Computed values

1. Pca2_1 ZrO$_{2}$ (100) slab in vacuum (6 cation layers), polarization along c, NH substituted for O on both surfaces, 2 per surface per 26 Å² cell: one-shot HSE06 on r2SCAN+rVV10 orbitals and geometries (remark: this method missed its lab check; sensitive to the arrangement of H; the k-mesh can miss a band edge) ionization energy from the bulk VBM averaged over both surfaces 6.67 eV
2. Mo [Im-3m], free-standing 0.22 nm thick (110) film, thickness of 1 atomic plane: r2SCAN (remark: not checked against measurements; the relaxation wasn't fully converged; magnetic here, unlike the bulk, perhaps spuriously) energy per atom relative to the bulk crystal at 0 K 3.101 eV per atom, effective surface energy γ$_{eff}$ at 0 K (excess energy per nominal area) 3.53 J m-2
3. gas-phase reaction [BCl2(NMe2)]2 → 2 BCl2(NMe2): ωB97M(2)//PBE0-D3(BJ) (remark: not checked against measurements) dissociation enthalpy (T = 298 K) 71.2 kJ mol⁻¹
4. amorphous Al$_{2}$O$_{3}$ film surface with an areal OH density of 7.2/nm², reaction Mo(C6H6)2 → Mo(C6H6)* + C6H6 at a full inhibitor layer of (dimethylamino)trimethylsilane (bound by SiMe3(NMe2) + H* → SiC3H9* + C2H7N; 2.7 per nm²), less one molecule per cell,, 10 Pa gas pressure, 1.11 nm² cell: transition-state theory on r2SCAN+rVV10 (remark: not checked against measurements; from a constrained structure, not a true saddle; one patch of a glass that a learned potential made; the slab has a lower form; the true top may be higher; with estimated vibrations) Arrhenius activation energy for reaction from the adsorbed state (250 °C) 1.38 eV, log10 of the frequency factor for reaction of the adsorbed molecule in s⁻¹ at 250 °C 13.5, log10 k$_{fwd}$ (k$_{fwd}$ in s⁻¹, adsorbed reactant) at 250 °C 0.1
5. amorphous Si$_{3}$N$_{4}$ surface terminated with 4.3 NH$_{2}$ and 4.3 NH per nm², etch step (*N)Si(OH)3 + H2O(g) → *NH + Si(OH)4(g) (H2O breaking the last Si-N back bond; once the site has reacted with 2 H2O), surface Si with pre-reaction bonds to O of 1.62, 1.64 and 1.64 Å and to N of 1.75 Å, of which the 1.75 Å one breaks, lateral cell area 1.16 nm²: RPBE//r2SCAN+rVV10 (remark: r2SCAN+rVV10 missed its lab check on barriers; its edge-sharing tetrahedra may be unusually reactive; one patch of a glass that a learned potential made; one site of one small amorphous model; the surface is metastable, as it has a lower form) activation energy from the adsorbed state 1.70 eV, energy of the transition state with respect to the infinitely separated reactants 1.60 eV, transition-state energy relative to the adsorbed products 2.43 eV
6. gas-phase dissociation GaMe3(PH3) → GaMe3 + PH3: PBE0-D3(BJ)//ωB97X-D3(BJ) (remark: not checked against measurements) bond strength (BDE, 0 K) 0.33 eV
7. layered hexagonal (held flat) AlN with Y on 16.7% of the cation sites, clamped to the wurtzite phase's (0001) plane at -1% biaxial strain, one quasi-random Al40Y8N48 cell: HSE06 on r2SCAN+rVV10 geometries (remark: not checked against measurements) VBM relative to the wurtzite film's VBM (anion-aligned) 1.06 eV, conduction band offset (this phase's CBM minus the wurtzite film's, aligned on the anions) -0.18 eV
8. orthorhombic Hf$_{0.5}$Zr$_{0.5}$O$_{2}$ capacitor with TiN(111) electrodes, mean line of the regular Ti atoms inside the electrode in a stack: r2SCAN ΔSCF (remark: one small model of the interface) Ti 2p3/2 binding energy relative to the Fermi level, calibrated to one measured line 455.11 eV
9. SiH$_{3}$N(CH$_{3}$)$_{2}$ adsorbed on Si-terminated CoSi$_{2}$(111) with 16.1 × 10¹⁴ atoms/cm² of predeposited Si, A = 1.12 nm²: rev-vdW-DF2 q$_{Bader}$(ads) -0.04 e, change in work function due to adsorption -1.33 eV, highest-frequency harmonic mode of the adsorbate 3027 cm-1
10. bare Ru(0001), reaction Hf(NMe2)4 → Hf(NMe2)3* + NMe2* (Hf(NMe2)4 = tetrakis(dimethylamido)hafnium) at a full inhibitor layer of methanethiol (bound by MeSH → CH3S* + ½ H2; 6.3 per nm²), 1.57 nm² cell: rev-vdW-DF2//r2SCAN+rVV10 (remark: not checked against measurements; the inhibitors move aside, over an unknown barrier) final-state energy with products adsorbed, relative to reactants at infinite separation 1.44 eV
11. dissociation of ZrCl$_{2}$(OH)⁺ into ZrCl$_{2}$⁺ and OH in the gas phase: ωB97M-V//ωB97X-D3(BJ) (remark: not checked against measurements) ΔE$_{diss}$(0 K) 5.50 eV
12. decomposition of surface-bound CH$_{3}$C(O)NCH to surface-bound CH$_{3}$C(O)NC and hydrogen adatom on Rh(111): rev-vdW-DF2 (remark: this method missed its lab check; the saddle has no imaginary mode on a rigid slab) transition-state energy relative to the adsorbed reactant 0.48 eV
13. H-covered Ge(111), band of the bend of GeH bonded to three Ge (2 modes per cell) at the reacting site before the step AsH3(g) + H* → AsH2* + H2(g) (at a surface Ge atom), 1.2 nm² cell: rev-vdW-DF2 (remark: not checked against measurements) infrared band strength per cell for out-of-plane polarisation 0.0 km/mol
14. scission of surface-bound CH$_{3}$C(CH)NC(CH$_{3}$)(O)NC(CH$_{2}$)CH$_{2}$ into surface-bound CH$_{3}$C(CH)NC(CH$_{3}$)O and CH$_{2}$C(CH$_{2}$)N on Cu(111): r2SCAN+rVV10//rev-vdW-DF2 (remark: the same calculation in rev-vdW-DF2 missed its lab check) transition-state energy relative to the adsorbed reactant 0.41 eV
15. H interstitial (H_i) near the interface, m-HfO$_{2}$(001) on a-SiO$_{2}$, 0.5 Å into the amorphous SiO2 from interface 1, bonded to 1 O at charge +1, bonded to 2 Hf at charge -1, Fermi level at the VBM of monoclinic HfO2, against H2 molecules: HISS (remark: one site in one model; not checked against measurements) formation energy, charge state +1 -4.47 eV
16. methylated a-SiO$_{2}$ (SiOCH model) with 2.8 Si-CH$_{3}$ and 1.4 OH per nm², reaction Ru(tmm)(CO)3 → Ru(tmm)(CO)2* + CO (Ru(tmm)(CO)3 = tricarbonyl(trimethylenemethane)ruthenium) at a full inhibitor layer of pivalic acid (bound by tBuCOOH + OH* → C5H9O2* + H2O; 0.7 per nm²), 10 Pa gas pressure, 1.45 nm² cell: transition-state theory on rev-vdW-DF2//r2SCAN+rVV10 (remark: not checked against measurements; a spectator ligand has slipped on or left its metal; from a constrained structure, not a true saddle; one patch of a glass that a learned potential made; the constraint may raise the top; the slab may have a lower form; the true top may be higher; with estimated vibrations) log10 k$_{fwd}$ (k$_{fwd}$ in s⁻¹, adsorbed reactant) at 250 °C -10.4
17. gas-phase dissociative electron attachment e⁻ + B(O)Me → BO + CH3⁻: ωB97M-V//ωB97X-D3(BJ) (remark: not checked against measurements) thermochemical threshold E$_{th}$(0 K) 4.97 eV
18. a regular Ga-O bond near the interface of amorphous HfO2 on amorphous InGa3Zn2O8, 2.2 Å into the amorphous InGa3Zn2O8 from interface 1, total charge 0, reaction: Ga-O + HF → Ga-F + H-O: r2SCAN (remark: one path at one site in one model; the bonds that change differ from those named; an end point may not be fully relaxed; the path dips below its end; the products have a lower arrangement; not checked against measurements) energy of the final state with respect to the neutral site plus free HF -0.09 eV
19. fluorite-type Ga$_{2}$Pt: r2SCAN + spin-orbit coupling (remark: not checked against measurements; the phonons aren't converged) resistivity–mean free path product, constant-λ approximation 8.44 ×10⁻¹⁶ Ω m²
20. a-GaZnO (Ga:Zn = 1:1), O atom (bonded to 2 Ga and 2 Zn; 3.17 Å from the defect) at interstitial H (charge -1; as a hydroxyl; nearest metals Ga at 2.4 Å, Ga at 2.5 Å, Zn at 2.5 Å, Ga at 2.7 Å and Ga at 2.9 Å): LAK on r2SCAN geometries (remark: such values missed their lab check; a learned potential made the glass; metals trap two of the electrons, and in HSE06 such forms are almost never as stable as charge +1; includes a lasting rearrangement of the glass) ¹⁷O QCC (C_Q) -3.10 MHz
21. the gas-phase dissociative electron attachment e⁻ + GaH2(OH2) → GaH(OH2)⁻ (as loosely held pieces) + H: ωB97M-V//ωB97X-D3(BJ) (remark: not checked against measurements) thermochemical threshold E$_{th}$(0 K) 1.53 eV
22. gas-phase dissociation Nb(SiH3)F4⁺ (rearranged) → NbF4 + SiH3⁺: ωB97M-V//ωB97X-D3(BJ) (remark: not checked against measurements) ΔE$_{diss}$(0 K) 1.97 eV
23. perovskite CaTiO3 with 4 Y for Ca and 4 Al for Ti in 8 formula units, one quasi-random cell, stress-free, space group P1: DD-PBE0 on r2SCAN+rVV10 geometries (remark: not checked against measurements) computed energy band gap 4.63 eV
24. gas-phase dissociation Fe(dmbd) → Fe + dmbd, dmbd: 2,3-dimethylbutadiene: B2GP-PLYP-D3(BJ)//ωB97X-D3(BJ) (remark: not checked against measurements) bond strength (BDE, 0 K) 0.57 eV